Computed values

| Formula | Symmetry | Functional | Result |
|---|---|---|---|
| Lu2MoO6 | No. 15 | r2SCAN | bulk modulus B 138 GPa |
| C4NTi4W | No. 166 | r2SCAN | shear modulus μ 213 GPa; E-modulus 514 GPa |